{"formula": "HfI on Hf/N-terminated HfN(100)", "xc": "rev-vdW-DF2", "d_min(Hf–N), adsorbate Hf to surface N [Å]": 2.06, "shortest Hf(adsorbate)–Hf(surface) bond length [Å]": 3.07, "d_min(I–Hf), adsorbate I to surface Hf [Å]": 3.06, "internal Hf-I bond length of the adsorbate [Å]": 2.87}